DFT results

Task: estimate the PBEsol result for GaVS4 (Pnc2).
Answer: density 4.006 g/cm³, mean distance to the nearest neighbour 2.312 Å, lattice constant a 6.021 Å, lattice constant b 5.048 Å, lattice constant c 6.789 Å and mean distance from the S site to its first shell of neighbours 2.363 Å

Task: estimate the revTPSS result for trigonal HfMo3Se2Te6 (P3m1).
Answer: density of states within about 0.4 eV of the Fermi level 0.259 states/eV per atom